Calculated properties

* PbZnSSe in P6₃mc: PBEsol static dielectric constant 11.5
* cadmium hafnium oxide (CdHfO₃) in R3̄: PBEsol static dielectric constant 16.4
* CdInGaSe₂Te₂ in C2, at 2 GPa: PBEsol (remark: doubtful) static dielectric constant 12.6
* sodium oxide (NaO) in P6̄m2: PBEsol static dielectric constant 7.2
* potassium lithium zinc telluride (KLiZnTe₂) in I4̄m2: PBEsol static dielectric constant 12.7
* RbBeCl3 in Cmc21, +2.4% uniaxial strain along [001]: PBEsol static dielectric constant 5.9
* yttrium hafnium tantalum oxide (YHfTaO₆) in P4₂nm: PBEsol static dielectric constant 31.2
* scheelite-type SrMoO₄: PBEsol static dielectric constant 10.0 [lab value: static permittivity = 9.49 (ceramic, microwave frequency)]
* Ca4AlGa3O10 in Fmm2: PBEsol static dielectric constant 12.6
* double perovskite Ba2ScTaO6 in Fm-3m: r²SCAN static dielectric constant 38.1
* anatase TiO₂ in I4₁/amd, +1.5% uniaxial strain along [100]: r²SCAN static dielectric constant 54.6 [lab value: unstrained TiO2 (anatase, I41/amd): static permittivity = 31 (298 K, at 1 MHz)]
* chalcopyrite MgSiP₂ in I4̄2d, -2% uniaxial strain along [110]: PBEsol (remark: doubtful) static dielectric constant 11.3
* magnesium cadmium zinc oxide (Mg₂CdZnO₄) in P4̄m2, +0.5% uniaxial strain along [001]: PBEsol static dielectric constant 8.1
* strontium calcium hafnium oxide (SrCaHf₃O₈) in Cm: PBEsol static dielectric constant 15.4
* strontium gallium oxide (Sr₃Ga₂O₆) in I4/mmm: PBEsol static dielectric constant 17.1
* CaB₂S₄ in Cccm: r²SCAN static dielectric constant 8.7